{"formula": "FeIrNi4", "sg": "Cmmm, no. 65", "xc": "r2SCAN", "nearest-neighbour spacing d(Ni–Ni) [angstrom]": 2.47, "shortest Fe–Ir bond length [angstrom]": 2.54}
{"formula": "BiCaO6Sb", "sg": "P-31c, no. 163", "xc": "r2SCAN", "second-order elastic constant C11 [GPa]": 229, "second-order elastic constant C12 [GPa]": 112, "second-order elastic constant C13 [GPa]": 54.9, "second-order elastic constant C33 [GPa]": 101, "second-order elastic constant C44 [GPa]": 44.8, "second-order elastic constant C15 [GPa]": 8.8}
{"formula": "F9Mg2PbRb3", "sg": "P-3m1, no. 164", "xc": "r2SCAN", "me* (DOS) [m_0]": 9.5, "effective density of states in the conduction band at room temperature [per cm³]": 7.4e+20, "splitting between the lowest and second-lowest conduction bands [eV]": 0.28, "effective hole mass [m_0]": 5.4, "hole density-of-states effective mass [m_0]": 10, "effective valence band density of states (300 K) [per cm³]": 8e+20}
{"formula": "FeGa4", "sg": "Im-3m, no. 229", "xc": "r2SCAN", "magnetic moment per atom [μB/atom]": 0.37}
{"formula": "Cu6Sc5Y", "sg": "Immm, no. 71", "xc": "r2SCAN", "average volume per atom [A^3/atom]": 17.6}
{"formula": "cesium hexachloromolybdate(IV)", "sg": "Fm-3m, no. 225", "xc": "r2SCAN+U+rVV10", "K0 [GPa]": 16}
{"formula": "CrMn2Te6", "sg": "P-31m, no. 162", "xc": "r2SCAN+rVV10", "DOS at EF [per eV per atom]": 0.26}
{"formula": "Au4Mg2SrZn", "sg": "R-3m, no. 166", "xc": "r2SCAN", "absorptive part ε2 of the interband dielectric function averaged from 800 to 2500 nm": 37}
{"formula": "BaSn2", "sg": "P63/mmc, no. 194", "xc": "r2SCAN", "ρλ along the worst axis [×10⁻¹⁶ Ω m²]": 272}
{"formula": "Dy2Pd2In", "sg": "P4/mbm", "xc": "r2SCAN", "EFG Vzz (Pd) [×10²¹ V/m²]": 12.1, "η of the EFG at Pd": 0.30, "size of the Pd NMR quadrupolar coupling CQ [MHz]": 193, "maximum palladium nuclear quadrupole resonance (NQR) frequency [MHz]": 57.0, "EFG Vzz (In) [×10²¹ V/m²]": 8.71, "η of the EFG at In": 0.00}
{"formula": "F5GeIn", "sg": "Immm, no. 71", "xc": "r2SCAN", "average volume per atom [A^3/atom]": 16.4}
{"formula": "BaCl6Na2Pb", "sg": "R3, no. 146", "xc": "r2SCAN+rVV10 shifted to the HSE06 gap", "n(E ⊥ c) at 589 nm": 1.81, "refractive index for 589 nm light polarised parallel to the c-axis": 1.78}
{"formula": "Ce2HfP6Sr3", "sg": "C2/m, no. 12", "xc": "r2SCAN+rVV10", "conduction-band effective mass at 16° from the normal to the (001) plane [m_0]": 1.7, "me* along b [m_0]": 2.3, "electron effective mass at 16° from the a axis [m_0]": 2.5}
{"formula": "MgPt5Ti4", "sg": "P4/mmm, no. 123", "xc": "r2SCAN", "Drude plasma frequency [eV]": 4.55, "RMS Fermi velocity [×10⁵ m/s]": 4.97, "resistivity–mean free path product (ρλ) [×10⁻¹⁶ Ω m²]": 12.5, "ωp,min [eV]": 4.12, "maximum plasma frequency [eV]": 4.75, "figure of merit ρλ along the optimal transport axis [×10⁻¹⁶ Ω m²]": 11.4}
{"formula": "Ba3Na2Pd", "sg": "Cmmm, no. 65", "xc": "r2SCAN", "interband ε2 at 3 eV": 3.3, "interband ε2 at 5 eV": 1.6}
{"formula": "As2BaSn2", "sg": "R-3m, no. 166", "xc": "r2SCAN+rVV10", "interband ε2 at 3 eV": 26, "interband ε2 at 5 eV": 5.7}
{"formula": "MnGeOSe", "sg": "P4/nmm", "xc": "r2SCAN+rVV10", "maximum local spin magnetic moment μ_spin within a sphere [μ_B]": 3.77}
{"formula": "La2Pd3Zn5", "sg": "Ibam", "xc": "r2SCAN", "occupation n_5d per La atom": 2.3, "mean energy of the filled lanthanum 5d states measured from the Fermi level [eV]": -2.40, "occupation n_4f per La atom": 0.2, "mean energy of the filled lanthanum 4f states measured from the Fermi level [eV]": -1.85, "occupation n_4d per Pd atom": 9.5, "mean energy of the filled palladium 4d states measured from the Fermi level [eV]": -3.28}
{"formula": "K2LaO12Pu3", "sg": "C2/m, no. 12", "xc": "r2SCAN+U", "calculated minimum direct band gap [eV]": 1.23, "calculated fundamental gap including spin–orbit effects [eV]": 0.96}
{"formula": "CuF6Ir", "sg": "P-1, no. 2", "xc": "r2SCAN", "band gap pressure coefficient [meV/GPa]": -48.2, "calculated change in band gap per unit volumetric strain [eV]": 1.81, "calculated logarithmic volume derivative of the minimum direct bandgap [eV]": 1.22, "d ln μ/d ln V of the magnetic moment μ": 0.00, "bulk modulus B [GPa]": 37.6}
{"formula": "InMg4Sn3Sr2", "sg": "P-4m2, no. 115", "xc": "r2SCAN", "size of the In NMR quadrupolar coupling CQ [MHz]": 314, "maximum indium nuclear quadrupole resonance (NQR) frequency [MHz]": 52.3}
{"formula": "Ce2ON", "sg": "R-3m", "xc": "r2SCAN", "magnetic moment per atom [μB/atom]": 0.00}
{"formula": "AgCoPd2", "sg": "P4/mmm, no. 123", "xc": "r2SCAN", "Drude plasma frequency [eV]": 4.69, "RMS Fermi velocity [×10⁵ m/s]": 4.26, "resistivity–mean free path product (ρλ) [×10⁻¹⁶ Ω m²]": 11.4, "ωp,min [eV]": 3.26, "maximum plasma frequency [eV]": 5.26, "figure of merit ρλ along the optimal transport axis [×10⁻¹⁶ Ω m²]": 9.17}
{"formula": "Ca2Cu3IrSn4", "sg": "P-4m2, no. 115", "xc": "r2SCAN", "DOS at EF [per eV per atom]": 0.45}